Simulation summary

[DFT-r2SCAN] AlNi12As3 (P4/mmm, No. 123): width of the energy range where the principal components of Re ε differ in sign = 0.00 eV, avg. Im ε_inter for λ from 800 to 2500 nm = 47
[DFT-r2SCAN] AuPdCa2 (P4/mmm, No. 123): width of the energy range where the principal components of Re ε differ in sign = 0.00 eV, avg. Im ε_inter for λ from 800 to 2500 nm = 27
[DFT-r2SCAN] AlCu2GeS4 (I-42m, No. 121): width of the energy range where the principal components of Re ε differ in sign = 0.47 eV, avg. Im ε_inter for λ from 800 to 2500 nm = 2.1
[DFT-r2SCAN] Ba2ScPt4Sn3 (P-4m2): width of the energy range where the principal components of Re ε differ in sign = 0.00 eV, avg. Im ε_inter for λ from 800 to 2500 nm = 33
[DFT-r2SCAN] Ga2CoFe4 (R-3m, No. 166): width of the energy range where the principal components of Re ε differ in sign = 0.00 eV, avg. Im ε_inter for λ from 800 to 2500 nm = 22
[DFT-r2SCAN] Cu2Y2Ca (P4/mbm, No. 127): width of the energy range where the principal components of Re ε differ in sign = 0.00 eV, avg. Im ε_inter for λ from 800 to 2500 nm = 42
[DFT-r2SCAN] CaIn5Al (P4/mmm): width of the energy range where the principal components of Re ε differ in sign = 0.00 eV, avg. Im ε_inter for λ from 800 to 2500 nm = 50
[r2SCAN+rVV10] PtRb3P2 (C2/c, No. 15): width of the energy range where the principal components of Re ε differ in sign = 0.70 eV, avg. Im ε_inter for λ from 800 to 2500 nm = 1.1
[r2SCAN+rVV10] SnCaSr2N (P4/mmm, No. 123): width of the energy range where the principal components of Re ε differ in sign = 0.00 eV, avg. Im ε_inter for λ from 800 to 2500 nm = 9.6
[DFT-r2SCAN] Zr6AlO (R-3): width of the energy range where the principal components of Re ε differ in sign = 0.00 eV, avg. Im ε_inter for λ from 800 to 2500 nm = 41
[DFT-r2SCAN] AlGa2Pd4Sr (R-3m, No. 166): width of the energy range where the principal components of Re ε differ in sign = 0.00 eV, avg. Im ε_inter for λ from 800 to 2500 nm = 22
[DFT-r2SCAN] InZn2Ca2 (Cmmm, No. 65): width of the energy range where the principal components of Re ε differ in sign = 0.00 eV, avg. Im ε_inter for λ from 800 to 2500 nm = 33